r²SCAN gives Ba₂CaSeO₆(111) surface in Fm3̄m, #225 (a half-occupied layer of Ca termination above Ba) an outward relaxation of surface Ca atoms relative to the slab center of -0.25 Å.
r²SCAN with HSE06 band edges gives an interstitial H atom in NaPrO₂ in I4₁/amd, #141 (remark: 4f levels left out) a (+/−) charge transition level above the VBM of 3.41 eV and a (+/−) charge transition level below the CBM of 1.33 eV.